Within GGA-PBEsol, ScCo2Tl in Pmma, No. 51 is found to have a density of 9.39 g/cm³ and a N(EF) of 1.25 per eV per atom. Within HSE06 hybrid DFT, Zn2SiO4-III in Pnma is found to have a heat of formation of -2.17 eV/atom. Measurements on Zn2SiO4 (R-3) find a formation enthalpy of -1636.7 kJ/mol, or -2.4233 eV/atom (298 K). LaBiZnO4 in P2_1/c, No. 14 was studied in r2SCAN+rVV10, where its atomic volume equals 15.2 A^3/atom. Within DFT-LDA, Co6Ni3In14 in C222 is found to have a heat of formation of -0.03 eV/atom. IrTaO4 in I4_1md, No. 109 was studied in r2SCAN meta-GGA, where its magnetic moment per atom equals 0.00 μB/atom. ordered AgHg0.5Zn0.5Br2 in I-42m, No. 121 was studied in r2SCAN meta-GGA, where its magnetic moment per atom equals 0.00 μB/atom. KSrTiRuO6 in F-43m, No. 216 was studied in r2SCAN meta-GGA, where its heat of formation equals -2.43 eV/atom. KNaTiF6 in P2_12_12_1, No. 19 was studied in r2SCAN meta-GGA, where its heat of formation equals -3.48 eV/atom. Within HSE06 hybrid DFT, BiGaO3 in P21/m is found to have a calculated Eg of 2.89 eV. Within r2SCAN meta-GGA, PdHf2O6 in Pnma is found to have a magnetic moment per atom of 0.00 μB/atom. Within r2SCAN+rVV10, Ag3GaSnO5 in Cmc21 is found to have a density of 7.41 g/cm³, an energy relative to competing phases of 45 meV per atom and an energy of cohesion of 4.20 eV/atom. CoZn2Sn (100) in P4_2/mnm, No. 136 (NSP calculation) was studied in r2SCAN+rVV10, where its specific surface energy equals 1.40 J/m^2.